Simulation summary

r2SCAN meta-GGA run on Si7C in #38 finished: volume = 17.4 Å³ per atom
DFT (PBE) run on InSbSeTe2, two-dimensional structure, in-plane ε_xx = ε_yy = +3% finished: average distance from each atom to its closest neighbor = 2.953 Å, vertical height h between the lowest and highest atoms = 6.743 Å, distance from selenium to the closest atom in its first coordination shell = 2.868 Å, longest Se–neighbour distance in the first coordination sphere = 2.868 Å